First-principles data

| formula | symmetry | functional | result |
|---|---|---|---|
| K3GeTe3 | C2/c, No. 15 | r²SCAN+rVV10 | smallest germanium–germanium separation d_min 2.49 angstrom; nearest-neighbour Ge–Te distance 2.57 angstrom; nearest-neighbour K–Te distance 3.41 angstrom |
| MnRuP | Amm2, No. 38 | DFT-r2SCAN | nearest-neighbour Mn–P distance 2.20 angstrom; nearest-neighbour Ru–P distance 2.37 angstrom |
| Ti12PtAl3 | P4/mmm, No. 123 | DFT-r2SCAN | nearest-neighbour Ti–Al distance 2.83 angstrom; nearest-neighbour Ti–Pt distance 2.83 angstrom; smallest titanium–titanium separation d_min 2.83 angstrom |
| SrFeRhO6 | P312 | r²SCAN+U | nearest-neighbour Fe–O distance 1.85 angstrom; nearest-neighbour Rh–O distance 1.94 angstrom; nearest-neighbour Sr–O distance 2.52 angstrom |